Simulation summary

At the r²SCAN + SOC level, MgS (P63mc) shows a spin splitting of the valence band of 0.00 meV and a magnitude of the conduction-band spin splitting of 0.00 meV.
At the r²SCAN + SOC level, Ca5AsN5 (Pbcm) shows a spin splitting of the valence band of 0.00 meV, a valence-band spin-splitting coefficient α of 0.00 eV Å, a magnitude of the conduction-band spin splitting of 0.00 meV and a coefficient α of the linear-in-k spin splitting in the conduction band of 0.00 eV Å.
According to r²SCAN + SOC, RaSe2 (C2/c) has a spin splitting of the valence band of 0.00 meV, a valence-band spin-splitting coefficient α of 0.00 eV Å, a magnitude of the conduction-band spin splitting of 0.00 meV and a coefficient α of the linear-in-k spin splitting in the conduction band of 0.00 eV Å.
According to r²SCAN + SOC, RbNaTeBr6 (P312) has a spin splitting of the valence band of 48 meV, a valence-band spin-splitting coefficient α of 0.18 eV Å and a magnitude of the conduction-band spin splitting of 240 meV.
According to r²SCAN + SOC, TlInAl2Cl8 (R-3) has a spin splitting of the valence band of 0.00 meV, a valence-band spin-splitting coefficient α of 0.00 eV Å, a magnitude of the conduction-band spin splitting of 0.00 meV and a coefficient α of the linear-in-k spin splitting in the conduction band of 0.00 eV Å.
At the r²SCAN + SOC level, Ag2B4O7 (P-1) shows a spin splitting of the valence band of 0.00 meV, a valence-band spin-splitting coefficient α of 0.00 eV Å, a magnitude of the conduction-band spin splitting of 0.00 meV and a coefficient α of the linear-in-k spin splitting in the conduction band of 0.00 eV Å.
At the r²SCAN + SOC level, C14H40N6O16 (P-1) shows a spin splitting of the valence band of 0.00 meV, a valence-band spin-splitting coefficient α of 0.00 eV Å, a magnitude of the conduction-band spin splitting of 0.00 meV and a coefficient α of the linear-in-k spin splitting in the conduction band of 0.00 eV Å.
According to r²SCAN + SOC, Tl3BO3 (P63/m) has a spin splitting of the valence band of 0.00 meV, a valence-band spin-splitting coefficient α of 0.00 eV Å, a magnitude of the conduction-band spin splitting of 0.00 meV and a coefficient α of the linear-in-k spin splitting in the conduction band of 0.00 eV Å.
According to r²SCAN + SOC, C15H20N4 (C2/m) has a spin splitting of the valence band of 0.00 meV, a valence-band spin-splitting coefficient α of 0.00 eV Å, a magnitude of the conduction-band spin splitting of 0.00 meV and a coefficient α of the linear-in-k spin splitting in the conduction band of 0.00 eV Å.
According to r²SCAN + SOC, C26H36Cd2N2S6 (P-1) has a spin splitting of the valence band of 0.00 meV, a valence-band spin-splitting coefficient α of 0.00 eV Å, a magnitude of the conduction-band spin splitting of 0.00 meV and a coefficient α of the linear-in-k spin splitting in the conduction band of 0.00 eV Å.
According to r²SCAN + SOC, CsKNaAs (P-3m1) has a spin splitting of the valence band of 0.00 meV, a valence-band spin-splitting coefficient α of 0.00 eV Å, a magnitude of the conduction-band spin splitting of 0.00 meV and a coefficient α of the linear-in-k spin splitting in the conduction band of 0.00 eV Å.
At the r²SCAN + SOC level, C6H6BiCl4N3 (P-1) shows a spin splitting of the valence band of 0.00 meV, a valence-band spin-splitting coefficient α of 0.00 eV Å, a magnitude of the conduction-band spin splitting of 0.00 meV and a coefficient α of the linear-in-k spin splitting in the conduction band of 0.00 eV Å.
At the r²SCAN + SOC level, C15H15BrN4 (P21/m) shows a spin splitting of the valence band of 0.00 meV, a valence-band spin-splitting coefficient α of 0.00 eV Å, a magnitude of the conduction-band spin splitting of 0.00 meV and a coefficient α of the linear-in-k spin splitting in the conduction band of 0.00 eV Å.
At the r²SCAN + SOC level, NH4TiOF3 (Pma2) shows a spin splitting of the valence band of 12 meV, a magnitude of the conduction-band spin splitting of 5 meV and a coefficient α of the linear-in-k spin splitting in the conduction band of 0.07 eV Å.
According to r²SCAN + SOC, HgB2F6 (C2/c) has a spin splitting of the valence band of 0.00 meV, a valence-band spin-splitting coefficient α of 0.00 eV Å, a magnitude of the conduction-band spin splitting of 0.00 meV and a coefficient α of the linear-in-k spin splitting in the conduction band of 0.00 eV Å.
According to r²SCAN + SOC, Rb2BeBr4 (P21/m) has a spin splitting of the valence band of 0.00 meV, a valence-band spin-splitting coefficient α of 0.00 eV Å, a magnitude of the conduction-band spin splitting of 0.00 meV and a coefficient α of the linear-in-k spin splitting in the conduction band of 0.00 eV Å.
At the r²SCAN + SOC level, TaHTe2 (R3m) shows a spin splitting of the valence band of 12 meV and a magnitude of the conduction-band spin splitting of 110 meV.
At the r²SCAN + SOC level, YInGeS4 (P21) shows a spin splitting of the valence band of 3 meV and a magnitude of the conduction-band spin splitting of 5 meV.
According to r²SCAN + SOC, BaCe2ZnN4 (Cmcm) has a spin splitting of the valence band of 0.00 meV, a valence-band spin-splitting coefficient α of 0.00 eV Å, a magnitude of the conduction-band spin splitting of 0.00 meV and a coefficient α of the linear-in-k spin splitting in the conduction band of 0.00 eV Å.
According to r²SCAN + SOC, C17H17BrO5 (P21) has a spin splitting of the valence band of 2 meV, a valence-band spin-splitting coefficient α of 0.05 eV Å and a magnitude of the conduction-band spin splitting of 0.00 meV.
At the r²SCAN + SOC level, LiTlHfF6 (P-31c) shows a spin splitting of the valence band of 0.00 meV, a valence-band spin-splitting coefficient α of 0.00 eV Å, a magnitude of the conduction-band spin splitting of 0.00 meV and a coefficient α of the linear-in-k spin splitting in the conduction band of 0.00 eV Å.
At the r²SCAN + SOC level, CaLa2Te4 (I-42d) shows a spin splitting of the valence band of 0.00 meV, a magnitude of the conduction-band spin splitting of 0.00 meV and a coefficient α of the linear-in-k spin splitting in the conduction band of 0.07 eV Å.
At the r²SCAN + SOC level, BiCrO4Cl (C2/m) shows a spin splitting of the valence band of 0.00 meV, a valence-band spin-splitting coefficient α of 0.00 eV Å, a magnitude of the conduction-band spin splitting of 0.00 meV and a coefficient α of the linear-in-k spin splitting in the conduction band of 0.00 eV Å.
At the r²SCAN + SOC level, Rb2CuScBr6 (Fm-3m) shows a spin splitting of the valence band of 0.00 meV, a valence-band spin-splitting coefficient α of 0.00 eV Å, a conduction-band spin-orbit splitting Δ_SO of 0.034 eV, a magnitude of the conduction-band spin splitting of 0.00 meV and a coefficient α of the linear-in-k spin splitting in the conduction band of 0.00 eV Å.